First-principles data

* W2MoTaN4 (space group P3m1), (11-20) surface, 4.3 Å film: GGA-PBEsol workfunction 4.31 eV
* (100)-oriented NiTiGe surface (space group Pnma, No. 62), 6.1 Å slab: DFT-LDA workfunction 3.24 eV
* (001)-oriented TiGeSi surface (space group C2/c, No. 15), 10.9 Å slab: GGA-PBE workfunction 3.92 eV
* MoSSe, Cl substitutional on Se (ClSe) in a sheet, Cl doping level: 25%: r²SCAN (remark: doubtful) workfunction 3.96 eV
* (010)-oriented NiPdGeSi surface (space group Pmn21, No. 31), 11.5 Å slab: GGA-PBE workfunction 4.72 eV
* (10-10)-oriented MnCo surface (space group R-3m, No. 166), 4.9 Å slab: GGA-PBE (remark: doubtful) workfunction 3.97 eV
* (10-11)-oriented Ni4Pd surface (space group R-3m, No. 166), 8.8 Å slab: GGA-PBEsol workfunction 4.93 eV
* TiCoNiSi2 (space group I-4m2), (100) surface, 7.1 Å film: DFT-LDA workfunction 4.62 eV